Computed values

[PBEsol on HSE06 geometries] corundum (Al2O3), Nb_Al, charge +1, spin 1/2, about C1 symmetry, nucleus: O with 3 Al at 1.84 to 2.01 Å and 1 Nb at 1.99 Å, 1.99 Å from the atom with the most spin: isotropic ¹⁷O hyperfine coupling a = 0.81 MHz, axial ¹⁷O hyperfine coupling b (A∥ = a + 2b) = -7.66 MHz, quadrupole coupling eQVzz/h of ¹⁷O = 1.74 MHz, net spin on the atom (in its Voronoi cell) = 0.065 electrons
[PBEsol on HSE06 geometries] ZrSiO4 in I41/amd, Al on Si's site, charge 0, spin 1/2, about Cs symmetry, nucleus: O with 1 Si at 1.63 Å and 2 Zr at 2.13 to 2.31 Å, 2.8 Å from the atom with the most spin, mean of 2 alike (remark: a lower, rearranged state exists): isotropic ¹⁷O hyperfine coupling a = -2.44 MHz, axial ¹⁷O hyperfine coupling b (A∥ = a + 2b) = -6.57 MHz, quadrupole coupling eQVzz/h of ¹⁷O = 2.23 MHz, net spin on the atom (in its Voronoi cell) = 0.041 electrons
[r2SCAN on HSE06 geometries] tetragonal SrTiO3 in I4/mcm, Co on Ti's site, charge 0, spin 1/2, about C1 symmetry, nucleus: O with 1 Ti at 1.93 Å, 1 Co at 1.94 Å and 4 Sr at 2.66 to 2.78 Å, 1.94 Å from the atom with the most spin (remark: some of the distortion may be the host's own; in a test radical the isotropic part was over 25% off the all-electron value): isotropic ¹⁷O hyperfine coupling a = -3.30 MHz, axial ¹⁷O hyperfine coupling b (A∥ = a + 2b) = -4.71 MHz
[r2SCAN on HSE06 geometries] monoclinic HfO2 in P21/c, Y_Hf-Ti_Hf complex, charge 0, spin 1/2, about C1 symmetry, nucleus: O with 3 Hf at 2.16 to 2.19 Å and 1 O at 2.26 Å, with the most spin (remark: a lower, rearranged state exists; in a test radical the isotropic part was over 25% off the all-electron value): isotropic ¹⁷O hyperfine coupling a = -89.5 MHz, axial ¹⁷O hyperfine coupling b (A∥ = a + 2b) = -96.1 MHz
[r2SCAN on HSE06 geometries] bixbyite In2O3 in Ia-3, Mg on In's site next to N on O's site, charge +2, spin 1, on the In site with 6 O at a mean 2.19 Å, about C1 symmetry, nucleus: O with 4 In at 2.16 to 2.23 Å, 2.84 Å from the atom with the most spin (remark: in a test radical the isotropic part was over 25% off the all-electron value): isotropic ¹⁷O hyperfine coupling a = -4.99 MHz, axial ¹⁷O hyperfine coupling b (A∥ = a + 2b) = -2.08 MHz
[HSE06] HfZrO4 in Pc, C on O's site next to Ti on Hf's site, polar orthorhombic phase, Hf and Zr in alternate (001) planes, charge +1, spin 1/2, on the O site with 2 Hf and 1 Zr at a mean 2.11 Å, about C1 symmetry, nucleus: O with 1 Ti at 1.96 Å, 2 Zr at 2.14 to 2.28 Å and 1 Hf at 2.26 Å, 2.65 Å from the atom with the most spin (remark: this charge is never the stable one): isotropic ¹⁷O hyperfine coupling a = -11.3 MHz, axial ¹⁷O hyperfine coupling b (A∥ = a + 2b) = -4.03 MHz, quadrupole coupling eQVzz/h of ¹⁷O = -0.91 MHz, field-gradient asymmetry η = 0.61, net spin on the atom (in its Voronoi cell) = 0.025 electrons, net s spin on the atom (in its PAW sphere) = 0.001 electrons
[r2SCAN on HSE06 geometries] α-quartz O2Si in P3221, Tc_Si, charge +1, spin 1, about C2 symmetry, nucleus: O with 2 Si at 1.60 to 1.62 Å, 4.1 Å from the atom with the most spin, mean of 2 alike (remark: in a test radical the isotropic part was over 25% off the all-electron value): isotropic ¹⁷O hyperfine coupling a = -1.04 MHz, axial ¹⁷O hyperfine coupling b (A∥ = a + 2b) = -0.35 MHz
[r2SCAN on HSE06 geometries] cubic Y2O3 in Ia-3, F on O's site next to N on O's site, charge +1, spin 1/2, about C1 symmetry, nucleus: O with 4 Y at 2.21 to 2.34 Å, 4.64 Å from the atom with the most spin (remark: in a test radical the isotropic part was over 25% off the all-electron value): isotropic ¹⁷O hyperfine coupling a = -6.69 MHz, axial ¹⁷O hyperfine coupling b (A∥ = a + 2b) = -3.13 MHz